Calculations on a Cl atom (bonded to Mo, and to Ni of the surface) of intact adsorbed MoO2Cl2 on NiSi(010) (clean surface, Pnma indexing, b = shortest axis) (adsorbate coverage of 0.89 per nm²) with r2SCAN on r2SCAN+rVV10 geometries (remark: the thin slab distorts; the surface is metastable, as it has a lower form) yield a Bader charge on Cl in the ground state of -0.52 e, a Bader charge on Cl in the core-hole state, including the charge of the hole of -0.01 e and an extra electrons in the adsorbate's Bader volumes with the core hole relative to the ground state (overestimate of charge transfer) of 0.70.